Simulation summary

Task: estimate the rVV10 result for AgSb2F12 (P-1).
Answer: heat of formation -2.06 eV per atom